Calculations on a Mn-for-Sb substitution (Mn_Sb) in LaYSbTe [#160] (1 of 7 replaced) with r2SCAN yield a lattice parameter a of 4.458 Å, a c of 22.04 Å, a mean dopant–neighbour distance over the 6 closest atoms of 2.788 Å and a change in average atomic volume of -1.740 %.
With r2SCAN, we obtain for an Al-for-Si substitution (Al_Si) in hexagonal WSi₂ [#180] (1 of 18 replaced) a lattice parameter a of 4.602 Å, a c of 6.585 Å, a mean dopant–neighbour distance over the 10 closest atoms of 2.636 Å and a change in average atomic volume of 0.610 %.